Calculated properties

We ran harmonic transition-state theory on r2SCAN+rVV10//rev-vdW-DF2 on the reaction Si(CH3)(N(C(CH3)(NCH3))(CH3))* → SiN(C(CH3)(NCH3))(CH3)* + CH3* on Ru(0001) (remark: the same calculation in rev-vdW-DF2 missed its lab check on barriers) and found that its log10 of the forward rate constant in s⁻¹ (200 °C) is -0.6, its log10 of the forward rate constant in s⁻¹ (300 °C) is 1.8, its log10 of the forward rate constant in s⁻¹ (400 °C) is 3.4 and its log10 of the backward rate constant in s⁻¹ (300 °C, per site at unit coverages) is 3.7. When an O atom (bonded to 2 Ga and 2 Zn; 2.77 Å from the defect) at an O vacancy holding one H (charge -1; as H on metal; the missing O was bonded to 1 In and 2 Ga; nearest metals Ga at 1.8 Å, Ga at 2.0 Å, Ga at 2.8 Å, In at 3.0 Å and Zn at 3.3 Å) in amorphous In-Ga-Zn-O (In:Ga:Zn = 1:3:2) is calculated with r2SCAN (remark: such values missed their lab check; a learned potential made the glass; metals trap two of the electrons, and in HSE06 such forms are almost never as stable as charge +1; includes a lasting rearrangement of the glass), the quadrupole coupling C_Q of ¹⁷O is 3.47 MHz and the field-gradient asymmetry η is 0.51. We ran transition-state theory on rev-vdW-DF2//r2SCAN+rVV10 on HfCl4 adsorbed on Cu (100), bare (surface cell area 1.01 nm², p = 10 Pa) (remark: this method missed its lab check on desorption) and found that its log10 of the equilibrium fractional coverage by the intact molecule, ignoring reactions (250 °C) is -3.5. When an O atom (bonded to 2 Si at 1.58 to 1.75 Å with an angle of 155°; 2.3 Å from the defect's centre; 1.6 Å into the amorphous SiO2 from the interface at the C face (000-1) of 4H-SiC) at interstitial H (charge -1; 1.7 Å into the amorphous SiO2 from the interface at the C face (000-1) of 4H-SiC) in a stack of SiO$_{2}$ on the basal planes of 4H-SiC is calculated with PBEsol ΔSCF on HSE06 geometries (remark: atoms' shifts narrowly missed their lab check; one small model of the interface; atoms move off their sites), the core-level O 1s binding-energy shift (relative to the same atom without the defect) is -1.67 eV, the initial-state part of the O 1s shift (relative to the same atom without the defect) is -1.51 eV and the final-state (screening) part of the O 1s shift (relative to the same atom without the defect) is -0.16 eV. When 2-atom Bi nucleus on a W(110) substrate (most stable structure located, not reacted with the substrate) is calculated with RPBE (remark: the same calculation in r2SCAN+rVV10 missed its lab check), the binding energy per atom against isolated adatoms (positive if bound) is -0.07 eV, the energy to detach one atom as an isolated adatom is -0.13 eV and the binding energy per atom against free atoms (positive if bound) is 3.71 eV. We ran r2SCAN with half a core hole on an O atom (neighbours Ga at 1.85 Å (which has 4 O), Ga at 1.89 Å (4 O), Zn at 1.91 Å (3 O)) in low-density a-InGaZnO$_{4}$ (ρ = 4.75 g/cm³) (quenched sample no. 2, free of defects, convolved with a 1 eV broadening function, energies calibrated on the observed peak of ZnO) (remark: not checked against measurements; a learned potential made the glass) and found that its peak cross-section of the O K-edge absorption (1st of 2 peaks) is 1.55 Mb and its peak cross-section of the O K-edge absorption (2nd of 2 peaks) is 0.99 Mb. When the isolated neutral Ar–Sc diatomic system (state: lowest found, energy reference: free atoms) is calculated with scalar-relativistic MP2 (remark: not checked against measurements), the interaction energy (0.2 Å apart) is 7388.0 eV, the interaction energy (0.25 Å apart) is 4765.1 eV, the interaction energy (0.3 Å apart) is 3164.4 eV, the interaction energy (0.35 Å apart) is 2165.9 eV, the interaction energy (0.4 Å apart) is 1540.2 eV and the interaction energy (0.45 Å apart) is 1131.1 eV. When the etch step *Hf + *OH + HF(g) + H2O(g) → *Hf-F + H2O(g) + H2O(g) (HF turning OH into H2O, with H2O as the proton's relay) on aminated monoclinic HfO$_{2}$(001), with 3.8 bridging NH$_{2}$ and 3.8 bridging OH per nm² (lateral cell area of 1.06 nm²) is calculated with ωB97M-V//r2SCAN+rVV10 (remark: not checked against measurements; other bonds change too; the surface is metastable, as it has a lower form), the reaction energy (from the separated reactants to the separated products) is -0.29 eV, the reaction energy (from the separated reactants to the adsorbed products, before desorption) is -1.92 eV and the desorption energy of both gaseous products is 1.63 eV. We ran rev-vdW-DF2 on CH$_{3}$ adsorbed on Ti$_{5}$Si$_{3}$(0001) exposing both Si and Ti atoms (remark: this method missed its lab check; the program warned about an electronic state) and found that its adsorption energy (negative if bound) is -3.22 eV and its formation energy (against CH4(g) and H2(g)) is -0.76 eV. When Al(acac)Cl adsorbed on Al/Co-terminated CoAl(110) (acac: acetylacetonate) is calculated with rev-vdW-DF2 (remark: this method missed its lab check; the program warned about an electronic state), the formation energy (against Al(s), CH4(g), H2O(g), HCl(g) and H2(g)) is 0.35 eV. We ran B2GP-PLYP-D3(BJ)//ωB97X-D3(BJ) on the gas-phase dissociation GaMe(OH2) → Ga(OH2) + CH3 (remark: not checked against measurements) and found that its bond dissociation energy at 0 K is 2.64 eV. We ran r2SCAN+rVV10 on SiHMe3 adsorbed on bare α-quartz SiO2(0001), closed by siloxane bridges (0.70 intact molecules per nm²) and found that its net Bader charge on the adsorbate is 0.01 e and its vacuum level shift on adsorption is 0.17 eV.